First-principles data

According to RPBE-D3//r2SCAN+rVV10, ethanol adsorbed on the bare GaSb(110) surface (coverage 0.63 per nm², intact) (remark: the same calculation in r2SCAN+rVV10 missed its lab check) has an adsorption energy, defined as E(adsorbate/surface) − E(surface) − E(free adsorbate) of -0.70 eV. According to r2SCAN+rVV10, the reaction Si-H + NH3 → Si-NH2 + H2 of one molecule with one Si-H bond in a-Si:H (10% H, H12Si108 cell) (at one 1.5 Å bond picked as typical, with the attacked Si bonded to H at 1.50, Si at 2.30, Si at 2.32 and Si at 2.32 Å, and the leaving H to 1 Si, with the molecule beside it, before it reacts) (remark: a learned potential made the glass; other bonds change too) has a leaving-group distance d(Si–H_lg) at the attacked Si of 1.49 Å, a Si–N distance (attacked atom to the molecule's N) of 3.97 Å, a separation between the incoming molecule's N and the transferred H of 1.03 Å and a r(H···H) between the transferring and leaving atoms of 1.88 Å. At the r2SCAN with a full core hole level, an O atom (neighbours Ga at 1.86 Å (which has 4 O), Zn at 1.94 Å (4 O), Zn at 2.01 Å (4 O), In at 2.32 Å (6 O)) in amorphous oxide with a metal composition of In:Ga:Zn = 1:1:2 (defect-free, quenched sample 7, 1 eV broadening, energy scale calibrated to ZnO's measured peak) (remark: such values missed their lab check; a learned potential made the glass) shows an O K-edge absorption onset at a cross section of 0.25 Mb of 532.83 eV, a centroid energy of the O K-edge absorption spectrum between 528 and 548 eV of 538.47 eV, an energy of the 1st of 2 peaks in the oxygen K-edge X-ray absorption spectrum of 534.8 eV and an energy of the 2nd of 2 maxima in the oxygen K-edge X-ray absorption spectrum of 537.7 eV. According to ωB97X-D3(BJ), the transition state of the gas-phase protolysis SnClI3 + HI → SnI4 + HCl (singlet path) has an interatomic distance R(H-Cl) of the incipient bond of 1.53 Å and a Mayer bond index for the forming H-Cl bond of 0.47. At the RPBE + harmonic transition-state theory on rescaled r2SCAN geometries and vibrations level, diffusion of interstitial argon in iridium (Ir) [Fm-3m, No. 225] (remark: not checked against measurements; the small cell strains the interstitial, raising its energy; the small cell strains the saddle, raising its energy; most of the impurity would be trapped at vacancies, so a measured diffusivity would be lower) shows a log₁₀ D (D in m²/s) at 100 °C of -17.3, a log₁₀ D (D in m²/s) at 400 °C of -12.3, a log₁₀ D (D in m²/s) at 800 °C of -9.9, an effective activation energy of diffusivity, −k_B d(ln D)/d(1/T), at 400 °C of 0.84 eV and a log₁₀ of the diffusivity prefactor in m²/s at 400 °C of -6.0. At the HSE06 ΔSCF on r2SCAN+rVV10 geometries level, an O atom (in O2; bonded to O; accepting an H bond from N) of reacted O3 (split into O2 (on Si) and H2NO (with NH2 from the slab, with no bond to the surface)) on NH2-, OH- and NH-terminated amorphous Si2N2O (1.7, 3.4 and 3.4 per nm², respectively) (coverage 0.85 per nm²) (remark: not checked against measurements; one small patch, and a learned potential made the glass; the surface is metastable, as it has a lower form; other products may be lower; less sure, as electrons probably drifted into a level that the hole pulls down) shows an O 1s BE shift relative to gas-phase O3, O bonded to 2 O of -10.61 eV. According to PBEsol on r2SCAN geometries, an added Ni atom in a-MgAl2O4 (charge 0, mean over cells' lowest sites) (remark: not checked against measurements; a learned potential made the glass) has a solution energy referenced to bulk Ni of 2.21 eV and a solution energy relative to an isolated Ni atom of -3.25 eV. According to LAK ΔSCF on r2SCAN geometries, an In atom (with a share of the trapped electrons; neighbours O at 2.15, 2.17 and 2.22 Å; nearest metal In at 2.98 Å; 1.74 Å from the defect) at an O vacancy holding one H (charge -1; as H on metal; the missing O was bonded to 4 In; nearest metals In at 1.7 Å, In at 1.9 Å, In at 2.6 Å, In at 2.6 Å and In at 4.0 Å) in amorphous In-Ga-Zn oxide (In:Ga:Zn = 10:1:1) (remark: not checked against measurements; a learned potential made the glass; it may ionize in a larger cell; metals trap two of the electrons, and in HSE06 such forms are almost never as stable as charge +1; without the cell's charged background, about 0.2 eV higher per unit of positive charge) has an In 3d chemical shift in binding energy, referenced to the average of all In sites in the defect-free film of -0.11 eV. According to optB88-vdW//rev-vdW-DF2, CH3Cl adsorbed on HfN(100) exposing both Hf and N atoms (remark: the same calculation in rev-vdW-DF2 missed its lab check on binding energies) has a Gibbs free energy change on adsorption (harmonic) at 200 °C and 10 Pa of 0.43 eV, a Gibbs free energy change on adsorption (harmonic) at 300 °C and 10 Pa of 0.64 eV and a Gibbs free energy change on adsorption (harmonic) at 400 °C and 10 Pa of 0.84 eV. At the r2SCAN+rVV10 level, the reaction Zn-O + H2O → Zn-OH + H-O of one molecule with one Zn-O bond in amorphous ZnSnO3 (at one 1.98 Å bond picked for a low product, with the attacked Zn bonded to 5 O, and the leaving O to 2 Zn and 2 Sn at angles of 94°, 102° and 108° to the bond, in the product) (remark: a learned potential made the glass; other bonds change too; the attacked bond doesn't fully break) shows a Bader effective charge of the Zn being attacked of 1.34 e, a Bader charge of the leaving oxygen of -1.33 e, a q_Bader(O of the molecule) of -1.30 e and a net atomic charge of the transferred H from Bader analysis of 0.64 e. At the RPBE//rev-vdW-DF2 level, the reaction EtCpH* → (EtCp)* + H* on Al-terminated Ni2Al3(10-11) (EtCpH: 1-ethylcyclopentadiene) shows a forward barrier E_a,fwd, referenced to the adsorbed reactant of 0.48 eV and an energy of the activated complex relative to the reactant in the gas phase of -0.26 eV. According to RPBE//rev-vdW-DF2, the elementary step CH3N(CH3)CH2C(CH3)O* → CH3N(CH3)CHC(CH3)O* + H* on the Al/Cu-terminated η2-CuAl(001) surface, with cell axes ordered b < c < a (remark: not checked against measurements) has a ΔE of reaction with adsorbates at infinite separation of 0.20 eV. According to harmonic transition-state theory on rev-vdW-DF2, the reaction MoO2Br2* → MoO2Br* + Br* on Mo(110) precovered with 10.7 CO per nm² (1.12 nm² cell) (remark: this method missed its lab check on clean surfaces' barriers; it may split as it lands; the saddle has no imaginary mode on a rigid slab; may be too fast, as any rise to the separated fragments isn't counted) has a log10 of the forward rate coefficient in s⁻¹ at 200 °C of 7.1, a log10 of the forward rate coefficient in s⁻¹ at 300 °C of 7.9 and a log10 of the forward rate coefficient in s⁻¹ at 400 °C of 8.5. At the r2SCAN+rVV10 level, a single Al atom adsorbed at an A-type, square-microfaceted step of Ni(111) shows a relative energy of the lower-edge step site (terrace = 0) of -1.025 eV. According to r2SCAN on r2SCAN+rVV10 geometries, an O atom (bonded to C, and to Si of the surface) of intact adsorbed HCOOH on pristine (0001) facet of β-phase Si3N4 (coverage 0.67 per nm²) (remark: the surface is metastable, as it has a lower form; at best metastable, as a reacted form is lower) has an atoms-in-molecules (AIM) charge on O in the ground state of -1.40 e, a Bader atomic charge q(O) in the core-hole final state, hole charge counted of -0.79 e and a screening electrons gained by the adsorbate with the core hole (Bader count, which overstates charge transfer) of 0.33. According to HSE06 hybrid DFT, K on Ga's site in β-Ga2O3 [C2/m] (charge +1, spin 3/2, on the Ga site with 4 O at a mean 1.84 Å, about C1 symmetry, nucleus: Ga with 6 O at 1.93 to 2.09 Å, 1.98 Å from the atom with the most spin) (remark: a lower, rearranged state exists; the isotropic part lacks core polarization) has an A_iso(⁶⁹Ga) of -28.6 MHz and a b(⁶⁹Ga) (axial hf term, A∥ = a + 2b) of 0.12 MHz. At the HSE06 on r2SCAN geometries level, an O atom (bonded to 4 In at 2.10 to 2.27 Å) in In-Zn-O in the amorphous phase (In:Zn at. ratio 2:1) (defect-free, quenched sample 6) (remark: such values missed their lab check; a learned potential made the glass) shows a C_Q (e²qQ/h) of ¹⁷O of -2.08 MHz. At the r2SCAN meta-GGA level, a Zn atom (bonded to 3 O and 1 H; to 4 O without the defect; 1.59 Å from the defect) at an O vacancy holding one H (charge -1; as H on metal; the missing O was bonded to 1 In, 1 Ga and 2 Zn; nearest metals Zn at 1.6 Å, Ga at 1.7 Å, Zn at 2.0 Å, In at 2.6 Å and Zn at 3.2 Å) in amorphous oxide with a metal composition of In:Ga:Zn = 4:2:3 (remark: such values missed their lab check; a learned potential made the glass; it may ionize in a larger cell; metals trap two of the electrons, and in HSE06 such forms are almost never as stable as charge +1) shows a ⁶⁷Zn C_Q of 13.5 MHz and an asymmetry parameter η of the electric field gradient tensor of 0.55. According to r2SCAN meta-GGA, an O atom (neighbours Ga at 1.82 Å (which has 4 O), Ga at 1.89 Å (4 O), Ga at 1.91 Å (4 O); 2.5 Å from the defect) at an O vacancy (charge +2; the missing O was bonded to 2 Ga and 2 Zn; nearest metals Zn at 2.1 Å, Ga at 2.2 Å, Ga at 2.5 Å, Zn at 2.6 Å and Zn at 3.1 Å) in Ga-Zn-O in the amorphous phase (Ga:Zn at. ratio 1:2) (remark: such values missed their lab check; a learned potential made the glass; includes a lasting rearrangement of the glass) has a C_Q (e²qQ/h) of ¹⁷O of 6.37 MHz and an asymmetry parameter η of the electric field gradient tensor of 0.24. At the r2SCAN meta-GGA level, an In atom (bonded to 6 O; 3.81 Å from the defect) at an O vacancy holding two H (charge 0; as two H on metals; the missing O was bonded to 2 In and 2 Zn; nearest metals In at 2.1 Å, Zn at 2.2 Å, Zn at 2.4 Å, In at 2.8 Å and Zn at 3.0 Å) in In-Zn-O in the amorphous phase (In:Zn at. ratio 1:2) (remark: such values missed their lab check, which had only other elements; a learned potential made the glass; includes a lasting rearrangement of the glass) shows a C_Q (e²qQ/h) of ¹¹⁵In of -184 MHz and an asymmetry parameter η of the electric field gradient tensor of 0.69. According to PBEsol ΔSCF on r2SCAN+rVV10 geometries, a W atom (in F5W; bonded to 5 F, and to Si of the surface) of the adsorbed product of the step Si-H* + WF6 → Si-WF5* + HF on hydrogen-passivated Si0.5Ge0.5(100)-2×1 surface (one H on each dimer atom) (coverage 0.82 per nm²) (remark: not checked against measurements; one random arrangement of the alloy; the product may have lower forms; less sure, as electrons probably drifted into a level that the hole pulls down; less sure for a transition metal in a compound) has an E_B(W 4f7/2) − E_B(W 4f7/2 of W bonded to 6 F in gas-phase WF6) of -5.60 eV. According to PBEsol at r2SCAN's lattice, the Ga_Mg-H_i associate in magnesium monoxide (MgO) [Fm-3m, No. 225] (charge -2, C3v symmetry, local vibrational mode: the 2nd highest of 2, 2-fold degenerate) has a harmonic vibrational frequency (78-site supercell, single k-point) of 1597 cm-1. At the harmonic transition-state theory on r2SCAN+rVV10//rev-vdW-DF2 level, the reaction Rh(acac)(cod)* → Rh(cyclo[CH2CH2CHCHCH2CHCHCH])(acac)* + H* on Rh(211) precovered with 5.6 CH3 per nm² (1.78 nm² cell, acac: acetylacetonate, cod: 1,5-cyclooctadiene) (remark: the same calculation in rev-vdW-DF2 missed its lab check on clean surfaces' barriers; the slab's lower magnetic state isn't used; may be too fast, as any rise to the separated fragments isn't counted) shows a log10 of the forward rate coefficient in s⁻¹ at 200 °C of 2.1, a log10 of the forward rate coefficient in s⁻¹ at 300 °C of 3.9, a log10 of the forward rate coefficient in s⁻¹ at 400 °C of 5.1 and a log10 of the reactive sticking probability at 300 °C, assuming no blocking by the layer of -1.5. According to r2SCAN ΔSCF, an O atom (neighbours Zn at 1.99 Å (which has 3 O), In at 2.13 Å (5 O), In at 2.25 Å (6 O), In at 2.41 Å (5 O); 2.51 Å from the defect) at an O vacancy (charge 0; the missing O was bonded to 2 In and 2 Zn; nearest metals Zn at 1.6 Å, Zn at 1.7 Å, In at 2.0 Å, In at 2.3 Å and Ga at 3.3 Å) in amorphous In-Ga-Zn oxide (In:Ga:Zn = 5:1:3) (remark: not checked against measurements; a learned potential made the glass; the structure isn't a minimum in HSE06) has an O 1s chemical shift in binding energy, referenced to the average of all O sites in the defect-free film of -0.55 eV.